- tetragonal BaO2 in I4/mmm, at 5 GPa: PBE+D3(BJ) orientationally averaged effective hole mass (harmonic average) 2.799 m_0
- beta-cristobalite-type germania in I-42d: PBE (remark: doubtful) orientationally averaged effective hole mass (harmonic average) 5.297 m_0
- zinc-blende Si0.5Ge0.5, -1.5% biaxial strain in the (001) plane, other dimensions held: PBEsol orientationally averaged effective hole mass (harmonic average) 0.156 m_0, strain-induced change in total energy 5.960 meV per atom, direction-averaged in-plane stress σip (positive for tension) -3.032 GPa
- SrAlGeH in P3m1, +2% biaxial strain in the (0001) plane, other dimensions held: GLLB-SC orientationally averaged effective hole mass (harmonic average) 0.878 m_0
- ordered Hg0.5Zn0.5S in P3m1: GLLB-SC orientationally averaged effective hole mass (harmonic average) 0.337 m_0
- NaCl-type lithium iodide, +1.5% biaxial strain in the (001) plane: mBJ orientationally averaged effective hole mass (harmonic average) 0.798 m_0
- TlCl (thallium(I) chloride) in Fm-3m: PBEsol orientationally averaged effective hole mass (harmonic average) 0.397 m_0; vs experiment: TlCl (Pm-3m): hole mass = 0.58 m_e (along [100], polaron mass, X point, parallel to 100, cyclotron resonance)
- perovskite KMgF3 in Pm-3m, at 3 GPa: PBEsol+D3(BJ) (remark: doubtful) orientationally averaged effective hole mass (harmonic average) 2.312 m_0
- Ba2ZnN2 in I4/mmm: PBEsol (remark: doubtful) orientationally averaged effective hole mass (harmonic average) 0.919 m_0
- hexagonal La2O3 in P-3m1: WC (remark: doubtful) orientationally averaged effective hole mass (harmonic average) 1.880 m_0
- cubic strontium fluoride in Fm-3m: PBE+D3(BJ) (remark: doubtful) orientationally averaged effective hole mass (harmonic average) 2.232 m_0
- Cs2HgO2 in I4/mmm: PBEsol (remark: doubtful) orientationally averaged effective hole mass (harmonic average) 1.685 m_0